First-principles data

Within DFT-PBE, orthorhombic Zr₂TiAl₃Si₄ (Cmmm, orthorhombic) is found to have an average volume per atom of 16.3 Å^3/atom.
Within DFT (r2SCAN), hexagonal CaSb₂O₆ (P6₃/mcm, hexagonal) is found to have a formation energy per atom of -2.05 eV atom⁻¹.
Within hybrid DFT (HSE06), monoclinic CuZn(OH)₄ (Pm, monoclinic) is found to have a computed Eg of 3.62 eV.
Within DFT (r2SCAN), orthorhombic UO₂Cl (Cmcm, orthorhombic) is found to have a maximum local magnetic moment of 0.87 μB, a saturation magnetisation μ_0M_s of 0.00 T and an energy gain of the FM state over the most stable alternative spin configuration of -11 meV per magnetic atom.
Within DFT (r2SCAN), tetragonal Ca₂InTaO₆ (I4/m, tetragonal) is found to have a calculated density of 6.17 g/cc, a signed distance to the hull of all other phases (positive above) of 67 meV per atom and a cohesive energy per atom of 6.07 eV atom⁻¹.
Within hybrid DFT (HSE06), rhombohedral Ba₄HfSb₂Se₂S (R3m, rhombohedral) is found to have a computed lowest direct bandgap of 1.00 eV, a calculated density of 5.67 g/cc and a signed distance to the hull of all other phases (positive above) of 27 meV per atom.
Within DFT (r2SCAN), tetragonal V₂FePt₃ (P4/nmm, tetragonal) is found to have a maximum local magnetic moment of 3.21 μB, a saturation magnetisation μ_0M_s of 0.00 T and an absolute spin polarisation at the Fermi level of 0.0 %.
Within DFT (r2SCAN), NaSrCuC4 (Cm) is found to have a magnetic moment of 0.00 μB per atom.
Within DFT-PBE, orthorhombic KPdF₃ (Pnma, orthorhombic) is found to have an average volume per atom of 15.9 Å^3/atom.
Within hybrid DFT (HSE06), cubic KBaHgBi (F4̄3m, cubic) is found to have a magnetic moment of 0.00 μB per atom.
Within DFT (r2SCAN), monoclinic Li₃GaAl₂O₆ (C2/m, monoclinic) is found to have a calculated density of 4.02 g/cc, a signed distance to the hull of all other phases (positive above) of 20 meV per atom and a cohesive energy per atom of 5.35 eV atom⁻¹.
Within DFT (r2SCAN), rhombohedral Fe₂CrVO₆ (R3, rhombohedral) is found to have a formation energy per atom of -2.11 eV atom⁻¹.
triclinic NaBS₂O₈ (P1, triclinic) was studied in G0W0 from r²SCAN (without spin-orbit coupling, for such light atoms), where its computed spin-orbit-corrected G0W0 minimum direct gap equals 10.42 eV and its computed difference between the direct and fundamental band gaps (G0W0+SOC) equals 0.21 eV.
LiEu2MgH6 (P4/mmm) was studied in DFT (r2SCAN), where its calculated density equals 5.05 g/cc, its signed distance to the hull of all other phases (positive above) equals 91 meV per atom, its cohesive energy per atom equals 2.63 eV atom⁻¹ and its density of states at the Fermi energy equals 0.15 per eV per atom.
Within DFT (r2SCAN), trigonal LiOsO₃ (P321, trigonal) is found to have a maximum local magnetic moment of 0.93 μB, a saturation magnetisation μ_0M_s of 0.00 T and an energy gain of the FM state over the most stable alternative spin configuration of -134.9 meV per magnetic atom.
tetragonal MnGe₂F₆ (P4₂/m, tetragonal) was studied in the learned potential PET-OMATPES, at its own relaxed structure and not DFT's, where its equilibrium volume predicted by a machine-learned interatomic potential equals 21.30 Å^3/atom, its formation energy of the structure optimised solely with a machine-learnt potential equals -2.417 eV atom⁻¹ and its energy above hull after MLIP-only relaxation equals -51 meV per atom.